First-principles data

With r²SCAN+rVV10, we obtain for the band of the antisymmetric deformation of CH3 bonded to C (one mode per cell) at the reacting site before the step Et* → CH2=CH2* + H* (earlier: Et is adsorbed alone) on Mo(110) with no preadsorbed species (1.1 nm² supercell) (remark: not checked against measurements) an infrared intensity I<sub>⊥</sub> (per cell, field perpendicular to the surface plane) of 0.0 km/mol.

With optB86b-vdW on r²SCAN geometries, we obtain for Pd<sub>Ta</sub> in tantalum diboride (P6/mmm) (remark: not checked against measurements) a heat of solution of palladium (references: bulk Pd and bulk Ta) of 2.35 eV.

With PBEsol on HSE06 geometries, we obtain for W on Al's site in wurtzite AlN (P63mc) (charge +2, spin 1/2, about Cs symmetry, nucleus: Al with 4 N at 1.86 to 1.95 Å, 3.21 Å from the atom with the most spin, mean of 2 alike) a ²⁷Al C<sub>Q</sub> of 7.08 MHz and an atomic spin population (Voronoi partitioning) of 0.008 electrons.

Calculations on migration of the C interstitial in nickel disilicide (Fm-3m) with r²SCAN+rVV10 + harmonic transition-state theory on rescaled r²SCAN geometries and vibrations (remark: not checked against measurements; most of the impurity would be trapped at vacancies, so a measured diffusivity would be lower) yield a log10 diffusivity (m²/s, T = 100 °C) of -13.8, a log10 diffusivity (m²/s, T = 400 °C) of -10.7, a log10 diffusivity (m²/s, T = 800 °C) of -9.2, a diffusion activation energy Q (from the slope of the Arrhenius plot at 400 °C) of 0.53 eV and a log10 D<sub>0</sub> (D<sub>0</sub> in m²/s, T = 400 °C) of -6.7.

Calculations on an O atom (bonded to 1 Ga and 2 Zn; 3.74 Å from the defect) at interstitial H (charge -1; as a hydroxyl; nearest metals Ga at 2.4 Å, Zn at 2.4 Å, Zn at 2.8 Å, Zn at 3.0 Å and Zn at 3.1 Å) in amorphous Ga-Zn-O with Ga:Zn = 1:5 with HSE06 on r²SCAN geometries (remark: such values missed their lab check; a learned potential made the glass; metals trap two of the electrons, and in HSE06 such forms are almost never as stable as charge +1; includes a lasting rearrangement of the glass) yield a C_Q(¹⁷O) of 5.67 MHz.

Calculations on a surface Si atom (bonded to 3 Si, and to N of the adsorbate; 1.4 Å below the adsorbate-free surface's top heavy atom) beside reacted Sn(NMe2)4 (split into C6H18FN3Sn (with F from the slab, with no bond to the surface) and C2H6N (on Si)) on F-terminated Si(100)-(2×1) (one F per dimer atom) (0.85 nm⁻² coverage) with PBEsol ΔSCF on r²SCAN+rVV10 geometries (remark: its lab check passed, but had no case like this; other products may be lower) yield a binding energy E<sub>b</sub> of the silicon 2p3/2 level with respect to the vacuum level of the surface without adsorbates (calibrated to one measured line) of 105.99 eV and a Si 2p3/2 chemical shift referenced to the substrate's own Si 2p3/2 line of 0.36 eV.

With RPBE on r²SCAN+rVV10 geometries, we obtain for a polar Pca2_1 Hf<sub>0.5</sub>Zr<sub>0.5</sub>O<sub>2</sub>(001) slab between the (110) faces of two tungsten electrodes shorted together (8 cation planes thick, ordered alloy, bcc W strained to fit the film, abrupt single-domain model, polarization counted from cubic fluorite, with 1/2 O removed and 1/2 N added for each outermost cation at its top interface, at the top electrode) (remark: the same calculation in r2SCAN+rVV10 missed its lab check; includes any change in the interface's bonding) an n-type Schottky barrier for P away from the electrode relative to P toward it of 0.29 eV.

With transition-state theory on PBEsol with r²SCAN+rVV10's prefactor, we obtain for a single Si adatom on the Mg(0001) surface (remark: the same calculation in r2SCAN+rVV10 missed its lab check on barriers; the prefactor is assumed, and may be tenfold off) an exchange frequency per pathway with a surface atom at 25 °C of 6.7e+08 s⁻¹, an exchange frequency per pathway with a surface atom at 100 °C of 4e+09 s⁻¹, an exchange frequency per pathway with a surface atom at 250 °C of 3.1e+10 s⁻¹ and an exchange frequency per pathway with a surface atom at 400 °C of 9.8e+10 s⁻¹.

Calculations on scission of surface-bound Co(CH<sub>2</sub>CHCH<sub>2</sub>)(CO)<sub>3</sub> into surface-bound Co(CH<sub>2</sub>CHCH<sub>2</sub>)(CO)<sub>2</sub> and CO on Co(0001) with RPBE//rev-vdW-DF2 (remark: a ligand is bound by another atom than usual; it probably has a faster way to split; the saddle is mainly another motion than the bond's breaking) yield an E<sub>TS</sub> − E<sub>IS</sub>, with the adsorbed reactant as initial state of 0.13 eV.

With HSE06 on r²SCAN geometries, we obtain for an In atom (with a share of the trapped electrons; neighbours O at 2.07, 2.19, 2.25, 2.29 and 2.43 Å; nearest metal In at 2.86 Å; 2.15 Å from the defect) at an O vacancy holding one H (charge -1; as H on metal; the missing O was bonded to 3 In and 1 Ga; nearest metals In at 1.9 Å, Ga at 2.1 Å, In at 2.1 Å, In at 2.6 Å and In at 3.3 Å) in amorphous In-Ga oxide (In:Ga = 2:1) (remark: such values missed their lab check, which had only other elements; a learned potential made the glass; the structure isn't a minimum in HSE06; it may ionize in a larger cell; metals trap two of the electrons, and in HSE06 such forms are almost never as stable as charge +1) a ¹¹⁵In quadrupolar coupling constant C_Q of -243 MHz and an electric field gradient asymmetry parameter of 0.73.

With ωB97M-V//ωB97X-D3(BJ), we obtain for the gas-phase dissociation Zr(OMe)4(NCMe)⁺ → Zr(OMe)4⁺ + MeCN (NCMe: acetonitrile) (remark: not checked against measurements) a ΔE of dissociation at 0 K of 1.44 eV.

With DFT (LDA), we obtain for substitutional Co on the Al sublattice at the Σ11 (113)[1-10] symmetric tilt boundary in L12 Al<sub>3</sub>Sc (with 1.81 solute atoms per square nanometre) (remark: the solute's site lies off the boundary plane; the functionals differ on the solute's moment) a local magnetic moment on the Co solute of 0.00 Bohr magnetons.

Calculations on a Si vacancy near the interface of nitrided SiO2 on Si0.75Ge0.25(110) strained to Si (8.5 Å into the Si0.75Ge0.25 from interface 1, at a site bonded to 3 Ge + 1 Si) with DFT-r2SCAN (remark: one site in one model; shallow levels aren't counted) yield a charge state with minimum formation energy at the Si<sub>0.75</sub>Ge<sub>0.25</sub> VBM of 0.00 e and a stable charge state for the Fermi level at the Si<sub>0.75</sub>Ge<sub>0.25</sub> conduction band minimum of -1 e.

With rev-vdW-DF2 on r²SCAN+rVV10 geometries, we obtain for the reaction Ge-Ge + NH3 → Ge-NH2 + H-Ge of one molecule with one Ge-Ge bond in a-GeSe (3-bond average, typical sites) (remark: the same calculation in r2SCAN+rVV10 missed its lab check on reaction energies; a learned potential made the glass; many such bonds gave no path; at some sites the attacked bond doesn't fully break; at some sites it includes a lasting rearrangement of the glass) a ΔE<sub>r</sub> with respect to the isolated gas molecule and the empty glass host (exothermic if < 0) of 1.83 eV.

Calculations on the reaction Ti(N(CH3)2)2Cl2* + Si* → Ti(N(CH3)2)2Cl* + SiCl* on Si/Ti-terminated C54-TiSi2(131) (axes a < b < c) with r²SCAN+rVV10//rev-vdW-DF2 (remark: this method puts whole depositions too far uphill) yield a reaction energy relative to isolated adsorbed species, without coadsorbate interactions of 0.05 eV.

Calculations on Si on Y's site next to a vacancy of O in cubic Y2O3 (Ia-3) (charge 0, spin 1/2, on the Y site with 6 O at a mean 2.28 Å, about C1 symmetry, nucleus: O with 1 Si at 1.69 Å and 3 Y at 2.42 to 2.47 Å, 1.69 Å from the atom with the most spin) with DFT-HSE06 (remark: this charge is never the stable one) yield a site-projected net spin of p character (PAW sphere) of 0.030 electrons.